orthorhombic PbIn₂O₅ (Cmcm, no. 63) / DFT-HSE06 / theoretical E_gap 1.56 eV
tetragonal Ta₂NbB₂ (P4/mbm, no. 127) / DFT-r2SCAN / modulus of elasticity in shear 192 GPa / E 464 GPa
orthorhombic Cd₄Ge₂O₇(O₃) (Imm2, no. 44) / r2SCAN, harmonic / lowest zone-center optical phonon frequency from r2SCAN (imaginary modes shown as negative) 57 1/cm / r2SCAN maximum zone-center phonon frequency without the nonanalytic correction 903 1/cm / softest cell-doubling zone-boundary phonon in r2SCAN (imaginary frequencies given as negative) 20 1/cm / r2SCAN most negative phonon frequency (0 if no imaginary modes) 0 1/cm / r²SCAN maximum phonon frequency ω_max 903 1/cm / r²SCAN mean phonon frequency 338 1/cm
orthorhombic Mg₂GaSbN₄ (Pmn2₁, no. 31) / Boltzmann equation in the hybrid HSE06 / off-diagonal fraction κ_OD/κ_L at 300 K from phonon Boltzmann transport at the HSE06 level 0.32 % / lattice thermal conductivity anisotropy ratio κ_max/κ_min at 300 K (BTE, HSE06) 1.53 / lattice thermal conductivity along the least conductive direction at 300 K (BTE, HSE06) 50.33 W/(m K) / mean fractional phonon linewidth ⟨Γ/ω⟩ at T = 300 K from HSE06 0.4 % / average κ_L at 300 K (HSE06, BTE) 63.43 W/(m K)
α-GaPO₄ / r2SCAN+rVV10 / bulk modulus K 45 GPa
rhombohedral Sn₃Sb₄ (R3̄m, no. 166), spin-orbit: if heavy / Eliashberg theory (on r2SCAN's linear response, with PBEsol's spin-orbit correction) / isotropic Migdal–Eliashberg critical temperature 1.5 K / superconducting transition temperature from anisotropic Eliashberg theory in r2SCAN, including any correction for spin-orbit coupling 1.4 K / dimensionless e-ph coupling constant 0.61 / α²F-weighted log-average phonon energy from r2SCAN, including any correction for SOC 8.3 meV / linear specific heat coefficient γ_el (r2SCAN, incl. any SOC correction) 7.94 mJ/(mol K²) / clean-limit London penetration depth (r2SCAN, with any spin-orbit correction) 65 nm
Ca6ZrO8 (Fm-3m) / DFT-r2SCAN / ΔH_f -3.33 eV per atom
NaYP4O12 (C2/c) / the Bethe-Salpeter equation (on r2SCAN's bands) / BSE binding energy of the lowest singlet exciton 1.033 eV / singlet–triplet energy gap ΔE_ST 75.7 meV / f_osc (first bright exciton, optimal polarization) 1.19 per nm³ / total oscillator strength f_tot of the first bright exciton 0.40 per nm³ / energy of the first non-dark singlet exciton relative to the lowest singlet 237 meV / energy of the first bright exciton relative to the lowest singlet exciton 475 meV
Li2ZnSiS4 (I-4) / r2SCAN+rVV10 / average volume per atom 19.1 Å^3/atom
monoclinic Cs₂PaF₇ (C2/c, no. 15) / DFT-r2SCAN / ρ_calc 5.67 g cm⁻³ / energy above the convex hull of competing phases -25 meV/atom / crystal binding energy relative to isolated atoms 5.16 eV per atom
tetragonal Mg₆VO₈ (I4/mmm, no. 139) / r2SCAN+U / average volume per atom 9.9 Å^3/atom
TaV2C (P-3m1) / DFT-r2SCAN / ρ_calc 9.56 g cm⁻³ / energy above the convex hull of competing phases 190 meV/atom / crystal binding energy relative to isolated atoms 6.53 eV per atom / DOS(E_F) 0.82 per eV per atom
monoclinic Nd₂GeO₅ (P2₁/c, no. 14), temperature: 300 / Boltzmann equation in the hybrid HSE06 / average κ_L at 300 K (HSE06, BTE) 1.74 W/(m K) / lattice thermal conductivity along the least conductive direction at 300 K (BTE, HSE06) 1.49 W/(m K) / lattice thermal conductivity anisotropy ratio κ_max/κ_min at 300 K (BTE, HSE06) 1.31 / avg. phonon linewidth/frequency (300 K, BTE, HSE06) 3.30 % / off-diagonal fraction κ_OD/κ_L at 300 K from phonon Boltzmann transport at the HSE06 level 28.77 %
trigonal LiYCu₂P₂ (P3̄m1, no. 164) / DFT-r2SCAN / r2SCAN electron-phonon resistivity at 300 K in the lowest-resistivity direction, including any SOC correction 39.70 micro-ohm cm
hexagonal CsZnP (P6₃/mmc, no. 194) / PBEsol, with the gap widened to HSE06's / electronic dielectric constant with a scissor shift to the HSE06 band gap 7.9 / total (electronic + ionic) dielectric constant with the gap shifted to that of HSE06 13.6
monoclinic Y₆As₅ (C2/m, no. 12), (131) facet / DFT-PBEsol / surface energy σ 0.79 J/m^2
ScCuSi (P-62m), (10-10) surface / DFT-r2SCAN / surface energy σ 1.90 J/m^2
rhombohedral LaCr₃(BO₃)₄ (R32, no. 155), temperature: 300, mass of: B, mass: 1.0 / Boltzmann equation in r2SCAN+U, with B's mass set to 1 / average phonon linewidth-to-frequency ratio at 300 K from the r2SCAN+U Boltzmann transport equation with the mass of one element modified 1.07 % / relative coherence contribution to the lattice thermal conductivity at 300 K (BTE, r2SCAN+U, mass of one element modified) 4.71 % / relative contribution of four-phonon processes to the scattering of heat-carrying modes at 300 K, from the r²SCAN+U Boltzmann transport equation with the atomic mass of one element modified 17.1 % / κ-weighted median phonon MFP at 300 K with mass substitution on one element (Boltzmann transport, r2SCAN with Hubbard U) 23.4 nm
monoclinic ordered Ta₀.₂₅Nb₀.₇₅VO₅ (Pm, no. 6), (110) facet / DFT-r2SCAN / surface energy σ 0.70 J/m^2
monoclinic ordered PbZr₀.₆Ti₀.₄O₃ (Cm, no. 8), (401̄) facet / DFT-r2SCAN (remark: may be polar) / surface energy σ 1.12 J/m^2
cubic NdMgCu₄ (F4̄3m, no. 216) / DFT-r2SCAN / average volume per atom 16.0 Å^3/atom
tetragonal BaCu₂Sb₂ (P4/nmm, no. 129), (110) facet / DFT-r2SCAN / WF 3.61 eV
BaRhBi (Pnma) / DFT-r2SCAN / magnetization M 0.00 μB per atom
sulvanite-type Cu₃TaSe₄ / HSEsol / ΔH_f -0.65 eV per atom
orthorhombic Sc₃Sb₂Te (Immm, no. 71) / the Boltzmann equation for a metal (on r2SCAN's electron-phonon coupling, with PBEsol's spin-orbit correction) / conduction-electron mean free path at 300 K calculated with r2SCAN plus any correction for spin-orbit interaction 10.6 nm / resistivity due to phonon scattering at 300 K, calculated with the r2SCAN functional and any correction for spin-orbit interaction 21.04 micro-ohm cm / r2SCAN square-wire resistivity ρ (w = 8 nm, T = 300 K, any SOC correction included) 34.4 micro-ohm cm / Drude transport lifetime τ_tr at T = 300 K 17.3 fs / resistivity anisotropy ρ_max/ρ_min (r2SCAN, with any spin-orbit correction) 1.06 / r2SCAN electron-phonon resistivity at 300 K in the lowest-resistivity direction, including any SOC correction 20.30 micro-ohm cm
hexagonal TiNiGa (P6̄2m, no. 189) / r2SCAN+rVV10 (remark: the magnetic order is undecided) / magnetization M 0.12 μB per atom
trigonal Er₃RhZn₂ (P3̄m1, no. 164) / anisotropic Eliashberg theory in r2SCAN / superconducting transition temperature from anisotropic Eliashberg theory in r2SCAN, including any correction for spin-orbit coupling 0.4 K
orthorhombic PrLuO₃ (Pnma, no. 62) / DFT-r2SCAN / average volume per atom 14.4 Å^3/atom
orthorhombic Y₄CdGa₃ (Imm2, no. 44) / DFT-r2SCAN / theoretical E_gap 0.00 eV
triclinic Bi₂FeGaO₆ (P1, no. 1) / r2SCAN+U / average volume per atom 13.4 Å^3/atom
tetragonal Ca₂Cu₃Si₅ (P4̄m2, no. 115) / DFT-r2SCAN / ρ_calc 4.16 g cm⁻³ / energy above the convex hull of competing phases 66 meV/atom / crystal binding energy relative to isolated atoms 4.26 eV per atom / DOS(E_F) 0.25 per eV per atom
ZrSnSe4 (P2/m) / DFT-HSE06 / theoretical E_gap 0.23 eV